Calculated properties

1. D022 TaPd3 [I4/mmm], +1.2% [100] uniaxial strain: WC D(E) averaged from about 0.2 eV below to about 0.2 eV above EF 0.368 states/eV per atom, Fermi velocity averaged over the Fermi surface 5.201 10⁵ m/s
2. stannite Cu2MnSnSe4 [I-42m], -1% biaxial strain in the (001) plane: N12 D(E) averaged from about 0.2 eV below to about 0.2 eV above EF 0.244 states/eV per atom, spin polarisation near the Fermi level 17.90 %, largest single-site spin moment (m_max) 3.878 μ_B, elastic strain energy 1.109 meV per atom, avg. in-plane stress (+ = tension) -0.670 GPa